Compound	Symmetry	System	Functional	Remark	Result
reaction of the F⁻ anion with In(OH)F(H₂O)–NHIn(OH)₂(H₂O) (model compound for InN) that cleaves the In–N linkage in water	-	3 additional explicit water molecules, 1 M etchant, pathway in which the metal first binds the incoming group	r²SCAN-D4/SMD//B3LYP-D4	this method missed its lab check; the metal has fewer neighbors than in many solids, so may react far more easily than its film; the metal may hold too few waters; ωB97M-V's barriers on metals are below measured ones; forms with a further bridge, which can be much lower, were left out	log10 of the Eyring rate constant per bond (s⁻¹) at 25 °C and 1 M etchant 1.0
Be on W's site in amorphous W36Si14N50	-	mean over sites	RPBE on r²SCAN geometries	not checked against measurements; a learned potential made the glass; some hops don't start from their lowest state; some hops differ from the host atom's; other atoms move most in some hops; sites were chosen for an easy hop of the host's atom	ΔE_a vs W self-diffusion, vacancy hop (barrier difference − binding) -0.87 eV
amorphous In-Ga oxide (In:Ga = 1:1)	-	Ga atom (with a share of the trapped electrons; neighbours O at 1.88, 1.96, 2.00 and 2.22 Å; nearest metal In at 2.86 Å; 1.57 Å from the defect) at an O vacancy with one H 2.1 Å away (charge -1; as H on metal; the missing O was bonded to 2 In and 1 Ga; the metals nearest to the vacant site are Ga at 1.6 Å, In at 2.0 Å, In at 2.2 Å, In at 3.7 Å and Ga at 3.7 Å)	HSE06 ΔSCF on r²SCAN geometries	not checked against measurements; a learned potential made the glass; it may ionize in a larger cell; metals trap two of the electrons, and in HSE06 such forms are almost never as stable as charge +1; without the cell's charged background, about 0.2 eV higher per unit of positive charge	ΔBE(Ga 2p) relative to the Ga mean in the defect-free film -0.92 eV
N dangling bond (two Si back-bonds) carrying added H in the interface region of Si₃N₄ on polar Al₀.₂₅Ga₀.₇₅N	-	a-Si₃N₄, 5.3 Å from interface 1 on metal-polar Al₀.₂₅Ga₀.₇₅N(0001)	r²SCAN	one site in one model; a lower structure may be missing; not checked against measurements	H passivation (binding) energy vs. interstitial H at 5.7 Å depth in amorphous Si₃N₄, E_F − E_V = E_g/2 in Al₀.₂₅Ga₀.₇₅N, positive if bound 1.95 eV
amorphous Ga₂O₃	-	Ga atom (bonded to 5 O; 3.74 Å from the defect) at interstitial H (charge -1; as H on metal; nearest metals Ga at 1.6 Å, Ga at 2.3 Å, Ga at 3.0 Å, Ga at 3.1 Å and Ga at 3.2 Å)	r²SCAN	such values missed their lab check; a learned potential made the glass; usually not the lowest form at this charge	⁷¹Ga NMR quadrupolar coupling parameter C_Q -15.7 MHz; asymmetry parameter η of the electric field gradient tensor 0.67
free-standing (010) slab of nonpolar orthorhombic (Pbcn) ZrO₂ with 6 cation layers	-	planes indexed using lattice constants 5.0, 5.6, 5.2 Å, after adsorption of 2 H₂O on each face of the 26 Å² cell	r²SCAN+rVV10	not checked against measurements	bulk energy difference ΔE, parent phase minus monoclinic (P21/c) phase 142.5 meV per cation
rutile TiO2	P42/mnm	Ir on Ti's site, net spin 2 μB at charge +1 and 1 μB at charge 0	DD-r²SCAN	depends on the cell's size	configuration-coordinate difference ΔQ between the q = +1 and q = 0 equilibrium geometries 2.12 amu^½ Å; largest shift in atomic position between the relaxed +1 and 0 charge states 0.07 Å
gold	Fm3̄m, cubic	fluorine interstitial, F₂ partial pressure of 1 bar, provided no compound precipitates	PBEsol on rescaled r²SCAN geometries	not checked against measurements	log10 of the fluorine solubility (atoms per host atom) at 100 °C -10.1; log10 of the fluorine solubility (atoms per host atom) at 400 °C -7.3; log10 of the fluorine solubility (atoms per host atom) at 800 °C -5.9
diffusion of W atoms along the Σ5 (310) symmetric tilt grain boundary ([001] tilt axis) in bcc Mo	-	-	r²SCAN	this method missed its lab check	energy difference between substitutional W and the most stable state of W there 0.00 eV; excess energy of the W_Mo–V_Mo defect complex over the most favorable W state there 2.00 eV; energy penalty for W as an interstitial or interstitialcy relative to its most stable state there 2.15 eV
the first intermediate in the aqueous cleavage of the Si-F bond of Si(SiH3)3-F (a cluster model of silicon after a halogen's etch) by water	-	4 further explicit waters, in pure water, associative path; at this point: adduct	ωB97M-V/SMD//B3LYP-D4	-	WBI(Si–F_leaving) 0.48; IAO charge on the central Si atom 0.54 e; IAO charge on the leaving F -0.64 e; Wiberg bond index of the newly formed Si–O bond 0.19
hydrolytic cleavage of the tantalum–oxygen bond of the Ta₂O₅ model compound TaO(OH)₂-OTaO(OH)₂ by H2O in an aqueous medium	-	hydrolysis in pure water, 2 additional explicit water molecules	r²SCAN-D4/SMD//B3LYP-D4	this method missed its lab check; rough, as its top isn't a saddle; the metal has fewer neighbors than in many solids, so may react far more easily than its film; the metal may hold too few waters; ωB97M-V's barriers on metals are below measured ones; forms with a further bridge, which can be much lower, were left out	largest free energy barrier at 25 °C measured from the reactants or any preceding minimum 50.7 kJ mol⁻¹; common logarithm of the transition-state theory (TST) rate per bond per second in pure water at 25 °C 3.9
fourth transition state in the aqueous cleavage of the Si-N bond of SiF3-NHSi(OH)3 (a cluster model of silicon nitride) by acid hydrolysis with H3O⁺	-	3 further explicit waters, etchant at 1 mol/L, associative path; at this point: Si-N breaks	B3LYP-D4/C-PCM	-	Si-N bond distance (bond to the leaving group) 2.584 Å; imaginary-mode frequency ν_i (magnitude) 60 cm⁻¹
zinc-blende indium phosphide	-	carbon replacing phosphorus next to a phosphorus vacancy defect, q = +1, S = 1/2, approximate Cs symmetry	PBEsol on HSE06 geometries	this charge is never the stable one	net spin magnetization summed over all C sites 0.01 electrons; net spin magnetization summed over all In sites 0.69 electrons; net spin magnetization summed over all P sites 0.31 electrons
RuCp2 adsorbed on bare NiO(100)	-	coverage 0.73 per nm², intact	rev-vdW-DF2//r²SCAN+rVV10	not checked against measurements; no Hubbard U	E_slab+ads − E_slab − E_ads,free -0.66 eV
clean (110)-oriented InAs surface	-	reaction Te (adatom) + As (top layer) → Te (top layer) + As (adatom) (incorporation of an adatom), periodic surface cell, 1.57 nm²	ωB97M-V//r²SCAN+rVV10	not checked against measurements	E_inc (negative = favorable) 0.14 eV
OH-terminated α-cristobalite SiO₂(101) with 4.9 OH nm⁻² as single silanols	-	reaction O-SiH3* + glycol → O-SiH2(OCH2CH2OH)* + H2 (co-reactant's ligand exchange; following O-H* + SiH3(NiPr2) → O-SiH3* + HNiPr2; the grafted Si is bonded to one O of the surface), slab area 1.63 nm² per cell	r²SCAN+rVV10	charges from the smooth valence density	Bader charge on the reacting Si atom in the transition state 2.90 e
Ge-Ge + 2H complex at a regular bond near the GeO₂/Ge(001) interface	-	1.1 Å deep in Ge, measured from interface 1	HSE	one site in one model; not checked against measurements	energy of passivation with H₂ molecules as the source or sink of atoms (E_F midway between the Ge VBM and CBM, negative if exothermic) 0.49 eV
GaAs (F-43m) with Pb on 1.56% of the Ga sites (3.4×10²⁰ cm⁻³)	-	periodic array of neutral dopants, at the undoped r2SCAN lattice, no spin-orbit coupling	r²SCAN	not checked against measurements; its carriers are neither clearly free nor bound	change in VBM energy due to doping, with the host atom cores as reference -0.006 eV; fraction of spectral weight preserved at the valence band edge 99 %; proportion of the VBM wavefunction residing on Pb 0.6 %
clean β-Si₃N₄(0001) surface	-	surface Si atom (bonded to 3 N, and to Mo of the adsorbate; 0.1 Å below the adsorbate-free surface's top heavy atom) beside reacted Mo(CO)6 (split into C5MoO5 (on N and Si) and CO (on N and Si)), coverage 0.67 × 10¹⁴ cm⁻²	r²SCAN ΔSCF on r²SCAN+rVV10 geometries	its lab check passed, but had no case like this; the surface is metastable, as it has a lower form; other products may be lower	Si 2p3/2 binding energy (referenced to the vacuum level of the adsorbate-free surface, calibrated to one measured line) 106.27 eV; ΔBE(Si 2p3/2) vs. the substrate peak -0.54 eV; initial-state component of the Si 2p3/2 binding energy shift with respect to the substrate line -0.08 eV; relaxation contribution to the Si 2p3/2 chemical shift with respect to the substrate peak -0.46 eV
the reactant complex of the gas-phase protolysis YCp3 + HCOOH → Y(HCOO)Cp2 + CpH	-	singlet	ωB97M-V//ωB97X-D3(BJ)	not checked against measurements	enthalpy relative to the separated reactants at 298 K -62.3 kJ mol⁻¹
zinc-blende ZnS	-	aluminum replacing zinc next to a sulfur vacancy defect, lowest-energy configuration for each charge state	DD-r²SCAN	the pair may not be bound; not checked against measurements	relaxation volume for q = +3, E_F at the VBM 28.8 Å³; relaxation volume for q = +3, E_F at the CBM 58.4 Å³; biaxial strain coefficient of the formation energy ((001) plane, tensile strain positive) in charge state +3, Fermi energy at the valence-band maximum -115 meV/%; dE_f/dε for uniaxial stress ∥ [110] (ε > 0 in tension, q = +3, E_F = E_VBM, min. over orientations) -65 meV/%; strain coefficient of the formation energy (tension positive) for uniaxial loading along [110] with free lateral relaxation, most positive over orientations, charge +3, Fermi level at E_V -53 meV/%
initially clean Al(100) after adsorption of 9.4 S atoms per nm²	-	1.27 nm^2 surface supercell	RPBE//r²SCAN+rVV10	a rebuilt layer, which a real surface needn't reach; r2SCAN+rVV10 missed its lab check on level shifts	E_vac − E_F 4.62 eV; work function change relative to the unmodified surface 0.38 eV
isolated Mg adatom on the bare GaAs(110) surface	-	-	GGA-PBEsol	the same calculation in r2SCAN+rVV10 missed its lab check on metal adatoms	adsorption energy relative to the free atom (negative = bound) -1.524 eV
Hf₀.₅Zr₀.₅O₂ (polar orthorhombic Pca2₁) doped with Er on 6.25% of the cation sublattice and charge-balanced by vacancies on 1.56% of O sites	-	epitaxially strained to the (111) plane of the polar phase at 0% biaxial strain, in its own lowest-energy orientation, single Hf₁₅Zr₁₅Er₂O₆₃ SQS	HSE06 on r²SCAN+rVV10 geometries	not checked against measurements; 4f levels left out	ΔE_HOMO relative to the polar Pca2_1 film, aligned at the anions 0.00 eV; lowest unoccupied level relative to that of the polar Pca21 film, aligned at the anions 0.00 eV